First-principles data

At the DFT (PBEsol) level, GeZr3 (Pm-3n) (with the lattice vectors of Nb3Ge) shows an electronic density of states near the Fermi level (within about 0.2 eV) of 1.181 states/eV per atom, an arithmetic mean of the Voigt and Reuss shear moduli of 70.55 GPa, a Hill Young's modulus EH of 191.4 GPa, an elastic stiffness c11 of 378.9 GPa, an elastic stiffness c12 of 143.9 GPa and an elastic stiffness c44 of 49.49 GPa.

According to r2SCAN+rVV10, MoS2Te2Ti (P-6m2) has a magnetization M of 0.03 μ_B/atom.

According to DFT (r2SCAN), iridium tetrafluoride (Fdd2) (-0.5% (100) biaxial strain) has an atomic volume of 12.7 A^3/atom.

At the DFT (r2SCAN) level, Ga3Ru8SiV4 (Pmmm) (uniaxially strained by -3% along [010]) shows a length of lattice vector a of 6.011 Å, a lattice constant b of 5.778 Å, a c of 6.029 Å, a crystal density of 9.909 g/cm3, a mean nearest-neighbor separation of 2.563 Å and a shortest Si–neighbor distance in the first coordination shell of 2.554 Å.

According to PBEsol+DMFT, CuAl2-type iron distannide (-0.8% (001) biaxial strain) has a largest persistent d-electron local moment in the paramagnet of 1.119 μ_B, a maximum short-time (τ = 0) d-shell moment of 1.973 μ_B and a quasiparticle mass enhancement of 2.918.

At the DFT (PBEsol) level, a 2D slab of GST124 shows an effective mass of electrons of 0.09 mₑ.

At the DFT (r2SCAN) level, CdHg2Te4Zn (R3m) shows a ΔHf of -0.36 eV per atom.

According to DFT (PBEsol), chromium monocarbide (I4_1/amd) (with the lattice vectors of CrB) (remark: doubtful: a control may not isolate what it is meant to, or may not be quite as described) has a magnetization M of 0.11 μ_B/atom.

At the DFT (r2SCAN) level, AgCo4Nb2W (Pmmm) shows an atomic volume of 13.4 A^3/atom.

At the SG4 level, Cl4CsCu4I2Rb (Pm) (remark: doubtful) shows a directional harmonic mean hole mass ⟨1/mh*⟩⁻¹ of 2.648 mₑ.

At the DD-r2SCANH level, C6Cl2N2S4 (P2_1/c) (at a pressure of 2 GPa) shows a theoretical lowest direct bandgap of 1.573 eV.

At the r2SCAN+D3(BJ) level, C10H10Br6IN2P (C2/m) shows a theoretical lowest direct bandgap of 0.865 eV.

At the rMS-RPBEl level, Fe2NbTa4Ti (P4/mmm) shows a magnetization M of 0.11 μ_B/atom.

At the SevenNet-l3i5 (machine-learned potential) level, BeCd5O6 (P3m1) shows a lowest zone-center optical phonon frequency (negative if imaginary) of -325.1 1/cm.

At the DFT (r2SCAN) level, BaZnSb2 (P4/nmm) (+2.4% biaxial strain in the (001) plane) (remark: doubtful) shows an electronic density of states near the Fermi level (within about 0.2 eV) of 0.124 states/eV per atom.

At the DFT (LDA) level, SbTa5 (Cmmm) shows an atomic volume of 17.6 A^3/atom.